Simulation summary

Calculations on a sheet of Sb2S3 (-0.5% biaxial strain in its plane) with SCAN yield an elastic strain energy of 0.861 meV atom⁻¹ and a mean in-plane stress (σ_xx + σ_yy)/2 (negative in compression) of -0.548 N/m. Calculations on CoPdNi₂Ge₄ (No. 6) (ε_biax = -2.4% in the (001) plane) with PET-OMat-S (machine-learned potential) yield an elastic strain energy of 9.979 meV atom⁻¹ and an average in-plane stress (tensile positive) of -4.792 GPa. With SevenNet-l3i5 (machine-learned potential), we obtain for W₂MoGe₃Si₃ (No. 8) (ε_biax = +1.5% in the (001) plane) an elastic strain energy of 6.888 meV atom⁻¹ and an average in-plane stress (tensile positive) of 4.907 GPa. With GGA-PBEsol, we obtain for Cd₆S₃SeTe₂ (No. 156) (uniaxially strained by -0.75% along [11-20]) an elastic strain energy of 0.180 meV atom⁻¹ and a σ_uniaxial (tensile > 0) of -0.249 GPa. Calculations on AgAl (No. 187) (ε_biax = +1.6% in the (0001) plane) with PET-MAD-S 1.6 (machine-learned potential) yield an elastic strain energy of 3.153 meV atom⁻¹ and an average in-plane stress (tensile positive) of 1.877 GPa. Calculations on LuNbO₄ (No. 13) (ε_biax = +0.75% in the (001) plane) with GGA-PBEsol yield an elastic strain energy of 0.914 meV atom⁻¹ and an average in-plane stress (tensile positive) of 2.034 GPa. With DFT-LDA, we obtain for KLaTi2O6 (P4/mmm) (-1.5% uniaxial strain along [100]) an elastic strain energy of 2.748 meV atom⁻¹ and a σ_uniaxial (tensile > 0) of -4.914 GPa. With GGA-PBEsol, we obtain for PbZrO₃ (No. 38) (ε_biax = +3% in the (100) plane) an elastic strain energy of 16.51 meV atom⁻¹ and an average in-plane stress (tensile positive) of 5.459 GPa.